- CuHg₂AlTe₄ in Pmn2₁: r²SCAN Debye mean of the sound speeds 1.86 km/s, highest sound speed in any direction 3.68 km/s, lowest sound speed in any direction 1.53 km/s, acoustic impedance of a polycrystal 21.8 MRayl, least lattice thermal conductivity at 300 K by Cahill's model 0.36 W/(m K)
- RuSi₄P₄ in P1: r²SCAN Debye mean of the sound speeds 5.57 km/s, highest sound speed in any direction 9.25 km/s, lowest sound speed in any direction 4.24 km/s, acoustic impedance of a polycrystal 30.8 MRayl, least lattice thermal conductivity at 300 K by Cahill's model 1.22 W/(m K)
- PrZnSbO in P4/nmm: r²SCAN Debye mean of the sound speeds 2.18 km/s, highest sound speed in any direction 4.81 km/s, lowest sound speed in any direction 1.48 km/s, acoustic impedance of a polycrystal 26.6 MRayl, least lattice thermal conductivity at 300 K by Cahill's model 0.55 W/(m K)